[HSE06] vanadium niobium oxide (VNbO₄) in Pbcn, #60, (0 1 0) face, 11.5 Å thick film: E_vac − E_VBM = 5.71 eV
[HISS] TaNbPd₁₂Zn₂ intermetallic in I4/mmm, #139: mean atomic volume = 14.9 Å^3/atom
[OFR2] calcium antimonide (CaSb₂) in Fddd, #70 (remark: doubtful): density of states N(E) averaged over approximately EF ± 0.4 eV = 0.304 states/eV per atom
[TASK] KTlSe2 in I4/mcm, (100) surface, 12.0 Å film: conduction band minimum below the vacuum level = 4.02 eV